Simulation summary

hexagonal UOs3B2 (P6/mmm) was studied in r²SCAN, where its electric field gradient V_zz at Os equals -11.9 ×10²¹ V/m², its quadrupole asymmetry parameter for osmium equals 0.77, its absolute value of the nuclear quadrupole coupling constant of osmium equals 247 MHz, its Os NQR frequency ν_NQR (highest line) equals 135 MHz and its electric field gradient V_zz at B equals -0.02 ×10²¹ V/m².

Within r2SCAN+rVV10 with HSE06 band edges, 1L-BiClTe/1L-In2Se3-tet (remark: this method failed a lab check: barrier for holes) is found to have a valence band offset (In2Se3-tet relative to BiClTe) of 0.400 eV.

Within r²SCAN, amorphous Bi44Ba40Pb16 oxide (remark: a learned potential made the glass) is found to have a static relative permittivity ε_r of 18.077.

tetragonal Mn2Pd9Bi (P4/mmm) was studied in r2SCAN+SOC, where its magnetocrystalline anisotropy energy per unit volume equals -0.039 MJ/m³ and its magnetocrystalline energy equals -0.023 meV per magnetic atom.

Ca2HfPt4Ga3 (P-4m2) was studied in r²SCAN, where its absolute value of the nuclear quadrupole coupling constant of hafnium equals 543 MHz and its Hf NQR frequency ν_NQR (highest line) equals 116 MHz.

orthorhombic KCeAuSe3 (Cmcm) was studied in r2SCAN+rVV10, where its electric field gradient V_zz at Au equals -9.67 ×10²¹ V/m², its quadrupole asymmetry parameter for gold equals 0.18, its absolute value of the nuclear quadrupole coupling constant of gold equals 128 MHz and its Au NQR frequency ν_NQR (highest line) equals 64.3 MHz.

tetragonal Fe2Co5Ir (I4/mmm) was studied in r2SCAN+SOC, where its magnetocrystalline anisotropy energy per unit volume equals 3.31 MJ/m³, its magnetocrystalline energy equals 0.28 meV per magnetic atom, its anisotropy field equals 4.1 T, its magnetic hardness parameter √(K/(μ₀M_s²)) equals 1.00 and its BH_max limit equals 818 kJ/m³.

T-gadolinium tantalate was studied in r2SCAN+SOC, where its local orbital moment on Gd for spin quantisation along the c axis equals 0.015 μ_B and its orbital contribution to the Gd magnetic moment with spins oriented along the a axis equals 0.014 μ_B.

orthorhombic Mn2Zn6Al (Fmmm) was studied in r2SCAN+SOC, where its Mn orbital moment for magnetization along the b axis equals 0.009 μ_B and its orbital contribution to the Mn magnetic moment with spins oriented along the a axis equals 0.010 μ_B.

1L-HgI2/1L-GeBi2Te4 was studied in r2SCAN+rVV10, where its interface dipole Δ equals 0.027 eV.

Within r²SCAN, AgScSe2 (P212121) is found to have an rms atomic displacement of silver per Cartesian direction at 298 K of 0.183 Å, an rms atomic displacement of scandium per Cartesian direction at 298 K of 0.104 Å and an rms atomic displacement of selenium per Cartesian direction at 298 K of 0.102 Å.

Ca2CoRuO6 (P-1) was studied in r2SCAN+U shifted to the HSE06 gap, where its calculated absorption edge offset above E_g equals 0.12 eV, its lowest photon energy with direct absorption coefficient α_dir ≥ 10 μm⁻¹ equals 2.46 eV, its direct absorption coefficient at 589 nm equals 0.00 per μm and its limiting efficiency of a 0.5-micrometre-thick solar cell based on the direct absorption spectrum equals 15.0 %.

Within HSE, a gallium-on-silicon antisite defect (Ga(Si)) in monoclinic Ga2Si2O7 (P21/c) (remark: further charges may be stable) is found to have an E(+/0) - E_VBM of 0.54 eV and an E_CBM - E(+/0) of 5.29 eV.

triclinic BaAg2GeTe3Se (P1) was studied in r2SCAN+rVV10, where its √⟨u_a²⟩ of Se at 298 K equals 0.141 Å, its root-mean-square displacement of selenium atoms along b at 298 K equals 0.115 Å and its 298 K rms displacement ⟨u_c²⟩^(1/2) of selenium atoms equals 0.153 Å.

MnNi9Cu2 (P4/mmm) was studied in r2SCAN+SOC, where its magnetocrystalline anisotropy energy per unit volume equals -0.032 MJ/m³ and its magnetocrystalline energy equals -0.0026 meV per magnetic atom.

Within r²SCAN, KYBeF6 (P21/m) (at 300 K) is found to have a frequency at 50% cumulative lattice thermal conductivity of 69 cm-1.

Within r2SCAN+SOC, Co5NiPt4 (Pmmm) is found to have a magnetocrystalline anisotropy energy per unit volume of 1.32 MJ/m³, a magnetocrystalline energy of 0.18 meV per magnetic atom, an anisotropy field of 2.9 T, a magnetic hardness parameter √(K/(μ₀M_s²)) of 1.14 and a BH_max limit of 255 kJ/m³.

Within r2SCAN+SOC, tetragonal Ni5Ir (P4/mmm) is found to have a local orbital moment on Ir for spin quantisation along the c axis of 0.077 μ_B and an orbital contribution to the Ir magnetic moment with spins oriented along the a axis of 0.074 μ_B.

Within r2SCAN with HSE06 band edges, an antimony-on-germanium substitution (Sb(Ge)) in calcium metagermanate wollastonite (P-1) (2i site, fractional coordinates 0.23, 0.11, 0.32, growth regime where this defect forms most readily) is found to have a formation energy (charge +1, Fermi level at VBM) of -1.29 eV, a formation energy (charge 0, Fermi level at VBM) of 1.86 eV and a formation energy (charge -1, Fermi level at VBM) of 5.35 eV.

Mg5RhIr2 (Pbam) was studied in r²SCAN, where its electric field gradient V_zz at Ir equals 10.4 ×10²¹ V/m², its quadrupole asymmetry parameter for iridium equals 0.73, its absolute value of the nuclear quadrupole coupling constant of iridium equals 206 MHz and its Ir NQR frequency ν_NQR (highest line) equals 112 MHz.

Within r²SCAN, tetragonal Ti3PtGa2 (P4/mmm) is found to have an electric field gradient V_zz at Pt of -11.8 ×10²¹ V/m² and a quadrupole asymmetry parameter for platinum of 0.00.

Within r²SCAN, the 197Au Mössbauer spectrum of CaAu2Ga (Pnma) is found to have an electric quadrupole splitting at the gold nucleus of -2.71 mm/s, an electric field gradient V_zz at Au of -24.6 ×10²¹ V/m² and a quadrupole asymmetry parameter for gold of 0.49.

Within HSE, AgFeO4 (P-1) is found to have a calculated bandgap energy of 0.8 eV.

Within r2SCAN+SOC, tetragonal Ti2Fe3 (I4/mmm) is found to have a magnetocrystalline anisotropy energy per unit volume of 0.27 MJ/m³, a magnetocrystalline energy of 0.036 meV per magnetic atom, an anisotropy field of 1.0 T, a magnetic hardness parameter √(K/(μ₀M_s²)) of 0.86 and a BH_max limit of 90 kJ/m³.

Within r2SCAN+SOC, tetragonal Pd14PtZn (P4/mmm) is found to have a magnetocrystalline anisotropy energy per unit volume of 1.55 MJ/m³, a magnetocrystalline energy of 0.15 meV per magnetic atom, an anisotropy field of 16 T, a magnetic hardness parameter √(K/(μ₀M_s²)) of 5.61 and a BH_max limit of 12 kJ/m³.

monoclinic NaCu3F8 (C2/m) was studied in r²SCAN, where its heat of formation equals -2.0 eV per atom.

Ag2GaAlO4 (P-3m1) was studied in r²SCAN, where its (s11 + s12) at T = 0 K equals 2.89 1/TPa, its elastic compliance constant s13 at T = 0 K equals -0.45 1/TPa and its elastic compliance constant s33 at T = 0 K equals 2.29 1/TPa.

Within r²SCAN, tetragonal Sr5AuZn2 (I4/mcm) is found to have an electric field gradient V_zz at Au of -14.7 ×10²¹ V/m², a quadrupole asymmetry parameter for gold of 0.00, an absolute value of the nuclear quadrupole coupling constant of gold of 194 MHz and an Au NQR frequency ν_NQR (highest line) of 97.0 MHz.

tetragonal VFePdPt (I-4m2) was studied in r2SCAN+SOC, where its orbital contribution to the Pd magnetic moment with spins oriented along the a axis equals 0.005 μ_B and its orbital contribution to the Pt magnetic moment with spins oriented along the a axis equals 0.091 μ_B.

cubic FrCaBO3 (P213) (300 K) was studied in r²SCAN, where its 100 × τ_4ph⁻¹/τ_total⁻¹ for heat-carrying modes equals 7 and its coherences' conductivity κ_C as a percentage of total lattice thermal conductivity equals 16.

Mg5Pt2Ag (Pbam) was studied in r²SCAN, where its electric field gradient V_zz at Pt equals 3.61 ×10²¹ V/m², its quadrupole asymmetry parameter for platinum equals 0.25 and its quadrupole asymmetry parameter for silver equals 0.81.

orthorhombic TlCuZrS3 (Cmcm) was studied in GW (G0W0 from r2SCAN), where its calculated smallest direct band-gap energy E_g,dir equals 1.64 eV, its calculated energy gap including spin-orbit interaction equals 1.62 eV and its calculated SOC-corrected minimum direct gap equals 1.63 eV.